Computed values

| Formula | Case | Theory | Remark | Result |
|---|---|---|---|---|
| orthorhombic (Pca2_1) Hf0.5Zr0.5O2(001) ferroelectric capacitor with Ti-terminated TiN(111) electrodes at zero bias | 8 cation planes thick, ordered alloy, rock-salt TiN strained to fit the film, abrupt single-domain model, polarization counted from cubic fluorite, with 1/2 F added for each outermost cation at its top interface, at the bottom electrode | TASK on r2SCAN+rVV10 geometries | the same calculation in r2SCAN+rVV10 missed its lab check; sensitive to spin; includes any change in the interface's bonding | n-type Schottky barrier for P away from the electrode relative to P toward it 0.56 eV |
| (0001)-oriented wurtzite Al0.67Sc0.33N between shorted (111)-oriented aluminum electrodes | 8 cation planes thick, ordered alloy with zigzag chains of the rarer cation, fcc Al strained to fit the film, abrupt single-domain model, with 1/3 F added for each outermost cation at its top interface, at the bottom electrode | LDA on r2SCAN+rVV10 geometries | the same calculation in r2SCAN+rVV10 missed its lab check; an electrode reconstructed; includes any change in the interface's bonding | n-type Schottky barrier for P away from the electrode relative to P toward it -0.17 eV |
| short-circuited Cu(111)/Pca2_1-ZrO2(001)/Cu(111) heterostructure | 8 cation layers thick, fcc Cu strained to match the film, abrupt interfaces, single domain, polarization referenced to cubic fluorite | LDA on r2SCAN+rVV10 geometries | the same calculation in r2SCAN+rVV10 missed its lab check; includes any change in the interface's bonding | n-type Schottky barrier for P away from the electrode relative to P toward it -0.27 eV |
| orthorhombic (Pca2_1) ZrO2(111) ferroelectric capacitor with N-terminated MoN(0001) electrodes at zero bias | 6-cation-layer monodomain film, abrupt interfaces, NiAs-type MoN electrodes strained to match, cubic fluorite as the polarization reference | r2SCAN+rVV10 | this method missed its lab check; an electrode reconstructed; includes any change in the interface's bonding | n-type Schottky barrier for P away from the electrode relative to P toward it 0.31 eV; electron barrier change ΔΦ_n upon switching, scaled to the thick-film limit (polarization away from the electrode minus toward it) 0.40 eV; effective interfacial screening length 0.056 Å |